First-principles data

Within transition-state theory on RPBE//r2SCAN+rVV10, the etch step (*Si)SiHCl2 + HCl(g) → *SiH + SiHCl3(g) (HCl breaking the last Si-Si back bond) on Si(111):H (1 H per top Si) (1.15 nm² supercell) (remark: r2SCAN+rVV10 missed its lab check on barriers) is found to have a log10 of the reaction rate per free site in s⁻¹ from the gas phase at 1 Torr and 25 °C of -27.3, a log10 of the reaction rate per free site in s⁻¹ from the gas phase at 1 Torr and 250 °C of -14.5 and a log10 of the reaction rate per free site in s⁻¹ from the gas phase at 1 Torr and 600 °C of -7.5.
Within transition-state theory on HSE06-D3(BJ)//r2SCAN+rVV10 with a CCSD(T) cluster correction, the etch step (*O)2SiF2 + H2O(g) → (*O)SiF2(OH) + *OH (H2O breaking the Si-O back bond; once the site has reacted with 1 HF) on α-cristobalite SiO2(101) surface with a coverage of 4.9 F/nm² (1.63 nm² supercell) (remark: r2SCAN+rVV10 missed its lab check on barriers; a lower path may exist) is found to have a log10 of the reaction rate per free site in s⁻¹ from the gas phase at 1 Torr and 25 °C of -16.3, a log10 of the reaction rate per free site in s⁻¹ from the gas phase at 1 Torr and 250 °C of -8.4, a log10 of the reaction rate per free site in s⁻¹ from the gas phase at 1 Torr and 600 °C of -4.1, a log10 k (k in s⁻¹, reaction from the adsorbed state, 25 °C) of -9.7 and a log10 k (k in s⁻¹, reaction from the adsorbed state, 250 °C) of -0.8.